r2SCAN+D3(BJ) run on arsenic (As) in P63/mmc, #194 finished: energy relative to the Pm-3m structure = 202.6 meV/atom
DFT (LDA) run on YAP (yttrium monoaluminate) (remark: doubtful: it includes the strain energy of another functional's geometry) finished: energy relative to the Pm-3m structure = -133.5 meV/atom
DFT (PBE) run on cubic PbTiO3 in Pm-3m, started as Pmmm finished: energy relative to the Pm-3m structure = 0.00 meV/atom
DFT (LDA) run on AgRbF3 in Pm-3m, #221, started as Cmmm finished: energy relative to the Pm-3m structure = 0.08 meV/atom, Poisson's ratio (Hill average) = 0.374, longitudinal speed of sound in a polycrystal = 4.559 km/s, transverse speed of sound in a polycrystal = 2.045 km/s, elastic Debye temperature = 275.8 K
MEAM (force field) run on FePd3 in Fm-3m, #225 finished: energy relative to the Pm-3m structure = 368.5 meV/atom
DFT (LDA) run on rhombohedral elemental bismuth (remark: doubtful: it includes the strain energy of another functional's geometry) finished: energy relative to the Pm-3m structure = -31.72 meV/atom
DFT (PBE) run on orthorhombic SrSnO3 in Pnma finished: energy relative to the Pm-3m structure = -48.26 meV/atom
revPBE run on rhombohedral BaTiO3 in R3m (remark: doubtful: it includes the strain energy of another functional's geometry) finished: energy relative to the Pm-3m structure = -20.66 meV/atom
DFT (PBEsol) run on simple cubic elemental tin, started as R-3m (remark: doubtful) finished: energy relative to the Pm-3m structure = -13.99 meV/atom
DFT (PBEsol) run on WO3 in P-421m finished: energy relative to the Pm-3m structure = -22.47 meV/atom
DFT (PBE) run on cubic barium zirconium oxide, started as R3m finished: energy relative to the Pm-3m structure = 0.02 meV/atom
DFT (PBEsol) run on strontium zirconium trioxide (SrZrO3) in P4mm, #99 (remark: doubtful: it includes the strain energy of another functional's geometry) finished: energy relative to the Pm-3m structure = -5.55 meV/atom
PBE+D3(BJ) run on RbF in F-43m (remark: doubtful: it includes the strain energy of another functional's geometry) finished: energy relative to the Pm-3m structure = 36.80 meV/atom
DFT (r2SCAN) run on CsPbI3 in P4/mbm (remark: doubtful: it includes the strain energy of another functional's geometry) finished: energy relative to the Pm-3m structure = -20.22 meV/atom
DFT (PBE) run on wurtzite GaSb in P63mc, started as wurtzite finished: energy relative to the Pm-3m structure = -281.8 meV/atom